r2SCAN gives ScNiAs (space group P-62m) an enthalpy of formation of -1.1 eV atom⁻¹.
r2SCAN predicts that LaOsSi (space group P4/nmm) has a net magnetic moment μ of 0.0 Bohr magnetons per atom.
r2SCAN+rVV10 gives the (110) surface of Ca3AuN (space group Pm-3m) a γ_surf of 0.9 J/m2.
r2SCAN predicts that Sr2Pd6Tl (space group C2/m) has an enthalpy of formation of -0.5 eV atom⁻¹.
VASP (PBE) gives dilute Pb in Cu (800 °C, −0.8 GPa) (remark: positive pressure is hydrostatic tension) a binding energy of the solute–vacancy pair of 0.578 eV, an exchange activation energy of 0.136 eV, a relaxation volume of the impurity atom of 15.7 Å^3 and a log₁₀ D_solute (cm²/s) of -8.323.
HSE (32% exact exchange) gives Sn in strained Al24Ga24N48 (ε = −2%) a ΔE_mix (unstrained binary reference) of 56 meV per cation.
r2SCAN predicts that Fe2SbTe3 (space group Pm) has a net magnetic moment μ of 0.0 Bohr magnetons per atom.
PBE hop and exchange barriers with kinetic Monte Carlo predicts that the Au overlayer formed on +2%-strained Pd(100) at T = 360 K and F = 0.2 ML s⁻¹ has a fraction of atoms that exchange places with seed atoms of 0.2 %.